DFT results

transition-state theory on r2SCAN+rVV10 (no better than guessing on published processes) gives the initial uptake of HfCl4 after the inhibitor (dimethylamino)dimethyl(octyl)silane (100 Pa; a layer with a one-molecule gap in each cell wherever it stays) on adsorbate-free W(110) against non-crystalline Si3N4 with 4.3 NH2 and 4.3 NH per square nanometre (P_prec = 10 Pa) (remark: this method missed its lab check on sticking probabilities; first steps on ideal surfaces, not a film's selectivity; one patch of a glass that a learned potential made; the slab has a lower form; this approach missed its lab check on selectivity; uptake on Si3N4 may be too high; uptake on W(110) may be too high) a log10[uptake rate on W(110) / uptake rate on Si3N4] at 150 °C of 0.0, a log10[uptake rate on W(110) / uptake rate on Si3N4] at 250 °C of 0.0 and a log10[uptake rate on W(110) / uptake rate on Si3N4] at 350 °C of 0.0.